formula	symmetry	case	theory	result
Ca2PO3N	Pnma	Y_Ca	the study of a defect (r2SCAN, against HSE06's band edges)	formation energy of the defect with the Fermi level at mid-gap, under growth conditions that favour it 0.49 eV
2H-SiC	P63mc	interstitial Al	the study of a defect (r2SCAN, against HSE06's band edges)	formation energy of the defect with the Fermi level at mid-gap, under growth conditions that favour it 6.68 eV; midgap interstitial formation energy E_form relative to the elemental phase 6.68 eV
LaYO2(O2)	Cm	Ca_Y	the study of a defect (r2SCAN, against HSE06's band edges, with one trapped carrier's self-interaction removed)	formation energy of the defect with the Fermi level at mid-gap, under growth conditions that favour it -1.02 eV
thortveitite-type Y2Si2O7	-	C_i	the study of a defect (r2SCAN, against HSE06's band edges)	formation energy of the defect with the Fermi level at mid-gap, under growth conditions that favour it 4.63 eV; midgap interstitial formation energy E_form relative to the elemental phase 4.63 eV
defect chalcopyrite ZnGa2Se4	-	Mg_Ga	the study of a defect (r2SCAN+rVV10, against HSE06's band edges, with one trapped carrier's self-interaction removed)	formation energy of the defect with the Fermi level at mid-gap, under growth conditions that favour it 0.36 eV
Al4Sb3As	P-43m	Si on As's site	the study of a defect (r2SCAN+rVV10, against HSE06's band edges)	formation energy of the defect with the Fermi level at mid-gap, under growth conditions that favour it 0.36 eV
CaZnOS	P6_3mc	Sb_S	the study of a defect (r2SCAN, against HSE06's band edges, with one trapped carrier's self-interaction removed)	formation energy of the defect with the Fermi level at mid-gap, under growth conditions that favour it 1.79 eV
CdInPS	R3m	Ni_In	the study of a defect (r2SCAN+rVV10, against HSE06's band edges)	formation energy of the defect with the Fermi level at mid-gap, under growth conditions that favour it 2.15 eV
Ag2HgGeTe3S	Cm	interstitial Zn	the study of a defect (r2SCAN+rVV10, against HSE06's band edges)	formation energy of the defect with the Fermi level at mid-gap, under growth conditions that favour it 1.68 eV; midgap interstitial formation energy E_form relative to the elemental phase 0.32 eV
ordered Ga0.875Al0.125As	F-43m	Pb_As	the study of a defect (r2SCAN, against HSE06's band edges)	formation energy of the defect with the Fermi level at mid-gap, under growth conditions that favour it 1.45 eV; defect formation energy E_f (most stable site, EF at mid-gap, growth conditions favoring the defect) 1.45 eV
O1-NiO2	P-3m1	Fe_Ni	the study of a defect (r2SCAN+rVV10, against HSE06's band edges)	formation energy of the defect with the Fermi level at mid-gap, under growth conditions that favour it 0.55 eV
anatase (TiO2)	-	Ni_i	the study of a defect (r2SCAN, against HSE06's band edges)	formation energy of the defect with the Fermi level at mid-gap, under growth conditions that favour it -1.06 eV; midgap interstitial formation energy E_form relative to the elemental phase -1.06 eV